Task: estimate the DFT-r2SCAN result for Ru2GeTi in P4/mmm (remark: without LO-TO splitting).
Answer: maximum zone-center phonon frequency (no LO-TO splitting) 321 cm^-1

Q: What does DFT-PBEsol give for ZrHfCN in P3m1 (remark: without LO-TO splitting)?
A: The maximum zone-center phonon frequency (no LO-TO splitting) is 699 cm^-1.

Q: What does DFT-PBEsol give for AuBaSF in P4/nmm (remark: without LO-TO splitting)?
A: The maximum zone-center phonon frequency (no LO-TO splitting) is 280 cm^-1.

Q: What does PET-OMat-S (machine-learned potential) give for TiMo3 in P4/mmm (remark: without LO-TO splitting)?
A: The maximum zone-center phonon frequency (no LO-TO splitting) is 288 cm^-1.